First-principles data

Mn_Mo with adjacent adsorbed H in monolayer 2H-MoTe2 without substrate | rev-vdW-DF2 (remark: the same atoms are lower as another defect; its spin or shape changed in this method; not checked against measurements) | complex binding energy for neutral pair from neutral constituents (> 0 is attractive) 0.61 eV
hydroxylated wurtzite ZnO(10-10), with 3.0 terminal OH, 3.0 bridging OH and 3.0 H2O per nm², reaction O-H* + AlCl3 → O-AlCl2* + HCl (first ligand exchange), 1.34 nm² cell | r²SCAN+rVV10 (remark: this method missed its lab check on barriers; other bonds change too) | E_a from an intermediate 0.83 eV | transition-state energy relative to the separated reactants -2.07 eV | reverse barrier from an intermediate 0.88 eV | max(E_j − E_i) over all states i and later states j of the reaction path, including the desorbed state 1.14 eV
amorphous Ga-Zn-O with Ga:Zn = 1:5, O atom (neighbours Zn at 1.82 Å (which has 3 O), Zn at 1.98 Å (4 O), Zn at 2.03 Å (4 O), Zn at 2.03 Å (4 O); 3.03 Å from the defect) at an O vacancy (charge +2; the missing O was bonded to 5 Zn; nearest metals Zn at 2.3 Å, Zn at 2.3 Å, Zn at 2.4 Å, Zn at 2.6 Å and Zn at 2.7 Å) | HSE06 on r²SCAN geometries (remark: such values missed their lab check; a learned potential made the glass; includes a lasting rearrangement of the glass) | ¹⁷O quadrupole coupling C_Q (eQV_zz/h) 3.27 MHz | η (EFG) 0.23
RhAl [Pm-3m], Mn migration by the vacancy mechanism, on Rh's site, paired with a vacancy of Rh | optB86b-vdW on r²SCAN geometries (remark: the same calculation in r2SCAN missed its lab check; an upper bound) | Q at fixed vacancy concentration 3.25 eV
c-AsB, germanium dopant on a boron site (Ge_{B}), in the q = +1 charge state | r²SCAN + T-matrix (remark: not checked against measurements) | lowest resonant phonon-scattering frequency, sharp or broad, from the scattering phase shifts 3.9 THz
amorphous InGaZnO4, Zn atom (bonded to 4 O; to 5 O without the defect; 2.50 Å from the defect) at an O vacancy with one H 4.2 Å away (charge -1; as H on metal; the missing O was bonded to 2 In, 1 Ga and 1 Zn; the metals nearest to the vacant site are In at 1.6 Å, In at 2.0 Å, Zn at 2.2 Å, Ga at 3.3 Å and Ga at 3.4 Å) | HSE06 on r²SCAN geometries (remark: such values missed their lab check; a learned potential made the glass; metals trap two of the electrons, and in HSE06 such forms are almost never as stable as charge +1) | ⁶⁷Zn C_Q 36.1 MHz
ZrSiO4 [I41/amd], Y on Zr's site, net spin 2 μB at charge +1 and 1 μB at charge 0 | HISS (remark: from an extrapolated curve; such barriers missed their lab check, and real ones can be far lower) | Marcus barrier height for hole trapping at the defect with charge 0 0.12 eV
bilayer of SnSSe (S-Sn-Se from the bottom) on SnSSe (Se-Sn-S from the bottom) sliding from AcB CaB to AcB AbC stacking, anion positions in capital letters, lowest atomic plane first | r²SCAN+rVV10 (remark: not checked against measurements) | activation energy per unit area for layer sliding 1.579 meV Å⁻² | peak shear stress between the layers 373 MPa | monolayer C11^2D 76.1 N/m | monolayer C12^2D 18.9 N/m
(0001)-oriented beta-Si3N4 with surface concentrations of 6.0 NH2/nm2 and 6.0 NH/nm2, reaction N-H* + N-B(NH2)2* → (N)2B(NH2)* + NH3 (condensation; following N-H* + BCl3 → N-BCl2* + HCl and then N-BCl2* + NH3 → N-BCl(NH2)* + HCl and then N-BCl(NH2)* + NH3 → N-B(NH2)2* + HCl; the grafted B is bonded to one NH of the surface), periodic cell with a 1.50 nm² cross section | r²SCAN+rVV10 (remark: the saddle covers only part of the step; charges from the smooth valence density) | AIM charge of the reacting H atom in the transition structure 0.53 e | AIM charge of the reacting B atom in the transition structure 2.25 e
polar orthorhombic (Pca21) HfO2 with Ca on 6.25% of the cation sites and compensating vacancies on 3.12% of the O sites, uniform switching through the tetragonal structure, (001) film, ε_biax = +2%, one quasirandom Hf30Ca2O62 cell | r²SCAN+rVV10 (remark: this method missed its lab check; real films switch at far lower fields) | intrinsic E_c from the steepest slope of the path (forward) 10.9 MV/cm | intrinsic coercive field for backward switching, from the steepest slope of the energy path 48.8 MV/cm
bare β-Ga2O3(010), surface Ga atom (bonded to 2 O, and to 2 F of the adsorbate; 0.2 Å below the adsorbate-free surface's top heavy atom) beside reacted NF3 (split into NO (with O from the slab, with no bond to the surface) and 3 × F (on Ga)), coverage 0.73 per nm² | PBEsol ΔSCF on r²SCAN+rVV10 geometries (remark: its lab check passed, but had no case like this; the surface is metastable, as it has a lower form; other products may be lower) | E_B(Ga 2p3/2) − E_B(substrate Ga 2p3/2) 1.19 eV
O3PbZr [Pbam, orthorhombic], fluorine dopant on an oxygen site (F_{O}), occupying the 4g lattice site, which has 2 zirconium and 1 lead nearest neighbours at 2.21 Å on average, grown to best favour this defect, with fluorine and oxygen chemical potentials of -3.87 eV and -2.49 eV measured from their elemental values | r²SCAN with HSE06 band edges (remark: not checked against measurements) | formation energy in the +1 charge state with the Fermi level at the valence band maximum -1.83 eV | formation energy in the -1 charge state with the Fermi level at the valence band maximum 5.28 eV | formation energy with the Fermi level at midgap 0.10 eV